DFT results

Formula  System  Theory  Remark  Mean Born effective charge of H along a [e]  Mean Born effective charge of H along b [e]  Mean Born effective charge of H along c [e]
anatase TiO2 with 4 interstitial H and 1 Ti vacancy in 8 formula units  space group P1, fully optimized lattice, most stable atomic arrangement found, axes referred to ideal anatase with a ≤ b  PBEsol on r²SCAN+rVV10 geometries  not checked against measurements  0.83  0.72  0.52